Crystal, Space group, Functional, Result
Ta3Ti2W3, Immm, HSE06, volume 17 Å³ per atom
SrSe2, Pnnm, GLLB-SC, calculated band gap 2.9 eV